{"compound": "CH₃C(C)CHC(CH)CH₃* dissociation to CH₃C(C)CHC(C)CH₃* + H* at the (0001) surface of ruthenium", "method": "harmonic transition-state theory on rev-vdW-DF2", "remark": "this method missed its lab check on barriers", "log10 k_fwd (s⁻¹) at 200 °C": 12.3, "log10 k_fwd (s⁻¹) at 300 °C": 12.5, "log10 k_fwd (s⁻¹) at 400 °C": 12.6, "log10 of the reverse rate constant in s⁻¹ at 300 °C, per site at unit coverages": 8.1}
{"compound": "CH₃C(CH₂)NH* dissociation to CH₃C(CH₂)N* + H* at the (111) surface of copper", "method": "harmonic transition-state theory on r2SCAN+rVV10//rev-vdW-DF2", "remark": "the same calculation in rev-vdW-DF2 missed its lab check on barriers", "log10 k_fwd (s⁻¹) at 200 °C": -2.6, "log10 k_fwd (s⁻¹) at 300 °C": 0.1, "log10 k_fwd (s⁻¹) at 400 °C": 2.0, "log10 of the reverse rate constant in s⁻¹ at 300 °C, per site at unit coverages": 3.0}
{"compound": "COOH* → CO₂* + H* on the Si-terminated C54-TiSi₂(111) surface", "method": "harmonic transition-state theory on optB88-vdW//rev-vdW-DF2", "remark": "the same calculation in rev-vdW-DF2 missed its lab check on barriers", "log10 k_fwd (s⁻¹) at 200 °C": 6.2, "log10 k_fwd (s⁻¹) at 300 °C": 7.4, "log10 k_fwd (s⁻¹) at 400 °C": 8.3, "log10 of the reverse rate constant in s⁻¹ at 300 °C, per site at unit coverages": 1.9}
{"compound": "the reaction MoHCp2* → MoCp2* + H* on Mo/Si-terminated tetragonal MoSi2(110)", "method": "harmonic transition-state theory on RPBE//rev-vdW-DF2", "log10 k_fwd (s⁻¹) at 200 °C": 7.6, "log10 k_fwd (s⁻¹) at 300 °C": 8.6, "log10 k_fwd (s⁻¹) at 400 °C": 9.4, "log10 of the reverse rate constant in s⁻¹ at 300 °C, per site at unit coverages": 7.7}